Calculated properties

formula	symmetry	method	remark	result	experimental value
tetragonal IrFeLaSi<sub>2</sub>	#119	r2SCAN meta-GGA	-	net moment 0.00 μB/atom	-
monoclinic TiZr<sub>2</sub>N<sub>2</sub>(101) surface	#12	r²SCAN+rVV10	-	work function 2.67 eV	-
Cs2SiF6	Fm-3m	r²SCAN+rVV10	-	energy of formation -3.48 eV/atom	formation enthalpy -2801 kJ/mol (298 K)
tetragonal ScSmSi	#139	r2SCAN meta-GGA	4f moments left out	largest atomic moment 0.24 μB; magnetisation 0.16 T; size of the spin polarisation at Fermi level 42 %; lead of parallel spins over the best other order 13 meV per magnetic atom	-